DFT results

hexagonal VN (vanadium(III) nitride) [P-6m2], vacancy-mediated migration of iron, at a V lattice site with a paired V vacancy, rich limits bounded by the pure elements or by spontaneously forming vacancies, no competing compounds included by optB86b-vdW on r2SCAN geometries (remark: the same calculation in r2SCAN missed its lab check; diffusion in real samples may be far faster) => Ea for diffusion, equilibrium cv, V-rich 6.98 eV, Ea for diffusion, equilibrium cv, N-rich 4.25 eV
monoclinic hafnium dioxide [P2_1/c], calcium-for-hafnium substitution complexed with a nitrogen-for-oxygen substitution (Ca_Hf–N_O), charge +2, spin 1/2, on the O site with 3 Hf at a mean 2.08 Å, about C1 symmetry, nucleus: N with 2 O at 1.35 to 1.36 Å, 2 Hf at 2.38 to 2.60 Å and 1 Ca at 2.49 Å, part of the defect and with the most spin by HSE06 hybrid DFT => ¹⁴N HFC principal value Aii (lowest in magnitude) 0.59 MHz, nitrogen-14 hyperfine interaction tensor eigenvalue with the middle absolute value 2.64 MHz, ¹⁴N hyperfine A-tensor eigenvalue with the largest absolute value 118 MHz, core-polarization contribution to the ¹⁴N isotropic hyperfine coupling constant -37.9 MHz